At the SevenNet-0 (machine-learned potential) level, ordered AuAlSe0.5S1.5 in P1, triclinic shows a Voigt–Reuss–Hill shear modulus of 28.76 GPa, a Hill Young's modulus E_H of 75.13 GPa, a highest Γ-point phonon frequency of the simulation cell of 372.6 cm⁻¹, a mixing energy relative to AuAlS2 and AuAlSe2 in the P2/c structure of 4.811 meV/atom, a Poisson's ratio ν_H in the Hill approximation of 0.306 and a polycrystalline longitudinal elastic wave velocity v_l of 3.999 km s⁻¹.
According to PBEsol, Mg2Ag2Sr3P4 in P-3m1, trigonal has a Voigt–Reuss–Hill shear modulus of 41.16 GPa, a Hill Young's modulus E_H of 100.9 GPa, a C11 of 132.7 GPa, a C12 of 44.94 GPa and a C13 of 30.42 GPa.
At the MACE-MPA-0 (machine-learned potential) level, Mg3ZnSe4 in Cm shows a Voigt–Reuss–Hill shear modulus of 18.74 GPa, a Hill Young's modulus E_H of 49.77 GPa, a highest Γ-point phonon frequency of the simulation cell of 281.3 cm⁻¹, a Poisson's ratio ν_H in the Hill approximation of 0.328, a polycrystalline longitudinal elastic wave velocity v_l of 4.523 km s⁻¹ and a polycrystalline transverse sound velocity of 2.289 km s⁻¹.
According to PET-MAD-S 1.6+D3(BJ) (machine-learned potential), ordered ZrS1.5Se0.5 in C2/m, monoclinic has a Voigt–Reuss–Hill shear modulus of 18.86 GPa, a Hill Young's modulus E_H of 47.92 GPa and a Poisson's ratio ν_H in the Hill approximation of 0.270.
At the PBEsol level, ordered Cs0.5Rb1.5N3I in P4, tetragonal shows a Voigt–Reuss–Hill shear modulus of 9.26 GPa, a Hill Young's modulus E_H of 23.30 GPa, a highest Γ-point phonon frequency of the simulation cell of 2095 cm⁻¹, a mixing energy relative to Rb2N3I and Cs2N3I in the P4/mbm structure of 2.539 meV/atom, a Poisson's ratio ν_H in the Hill approximation of 0.257 and a polycrystalline longitudinal elastic wave velocity v_l of 2.739 km s⁻¹.
At the PET-OMat-S (machine-learned potential) level, ordered Hf0.5Zr0.5RhAs in P-4m2, tetragonal shows a Voigt–Reuss–Hill shear modulus of 53.04 GPa, a Hill Young's modulus E_H of 141.2 GPa, a C11 of 219.0 GPa, a C12 of 86.85 GPa, a C13 of 113.5 GPa and a C33 of 191.6 GPa.
According to MACE-MPA-0 (machine-learned potential), AlIr2VY in I-4m2, tetragonal has a Voigt–Reuss–Hill shear modulus of 39.04 GPa, a Hill Young's modulus E_H of 106.9 GPa, a C11 of 173.1 GPa, a C12 of 106.2 GPa, a C13 of 121.3 GPa and a C33 of 193.8 GPa.
According to MACE-MPA-0 (machine-learned potential), W2Ti2CN in Imm2, orthorhombic (remark: doubtful: it relaxed to a cell whose proportions differ from the given one's by over 8%) has a Voigt–Reuss–Hill shear modulus of 86.88 GPa, a Hill Young's modulus E_H of 231.5 GPa, a Poisson's ratio ν_H in the Hill approximation of 0.332, a polycrystalline longitudinal elastic wave velocity v_l of 5.684 km s⁻¹, a polycrystalline transverse sound velocity of 2.848 km s⁻¹ and a θ_D from elastic constants of 408.2 K.
According to SevenNet-l3i5 (machine-learned potential), ScAgCuCd in F-43m has a Voigt–Reuss–Hill shear modulus of 16.89 GPa, a Hill Young's modulus E_H of 47.46 GPa, a C11 of 93.13 GPa, a C12 of 77.96 GPa, a C44 of 28.64 GPa and a Poisson's ratio ν_H in the Hill approximation of 0.405.
According to PET-MAD-S 1.6 (machine-learned potential), NbYS4 in P2/c, monoclinic has a Voigt–Reuss–Hill shear modulus of 30.41 GPa, a Hill Young's modulus E_H of 80.82 GPa, a Poisson's ratio ν_H in the Hill approximation of 0.329, a polycrystalline longitudinal elastic wave velocity v_l of 5.508 km s⁻¹, a polycrystalline transverse sound velocity of 2.782 km s⁻¹ and a θ_D from elastic constants of 332.2 K.
At the PET-OMat-S (machine-learned potential) level, CdMn3Te4 in P-43m, cubic (remark: not the ground state) shows a Voigt–Reuss–Hill shear modulus of 12.31 GPa, a Hill Young's modulus E_H of 33.23 GPa, a highest Γ-point phonon frequency of the simulation cell of 182.7 cm⁻¹, a mixing energy relative to CdTe and MnTe in the F-43m structure of -16.59 meV/atom, a Poisson's ratio ν_H in the Hill approximation of 0.350 and a polycrystalline longitudinal elastic wave velocity v_l of 3.294 km s⁻¹.
According to PBEsol, Sn3HgPb2S6 in C2/m, monoclinic has a Voigt–Reuss–Hill shear modulus of 22.16 GPa, a Hill Young's modulus E_H of 57.40 GPa, a Poisson's ratio ν_H in the Hill approximation of 0.295, a polycrystalline longitudinal elastic wave velocity v_l of 3.390 km s⁻¹, a polycrystalline transverse sound velocity of 1.829 km s⁻¹ and a θ_D from elastic constants of 209.8 K.